{"compound": "K2InGaS4", "space_group": "P1", "system": "2 + 2 superlattice", "method": "PET-OMat-S (machine-learned potential)", "isotropic shear modulus μ (Hill approximation) [GPa]": 4.65, "Young's modulus E in the Hill approximation [GPa]": 12.12, "Poisson's ratio (Voigt–Reuss–Hill average)": 0.302, "aggregate compressional wave velocity VP [km s⁻¹]": 2.618, "polycrystalline transverse sound velocity [km s⁻¹]": 1.393, "ΘD (elastic) [K]": 143.2}